Calculated properties

According to r2SCAN meta-GGA, the (110) surface plane of tetragonal Ti3CuZn2 intermetallic (P4/mmm) (thickness t = 5.9 Å) has a work function of 3.88 eV.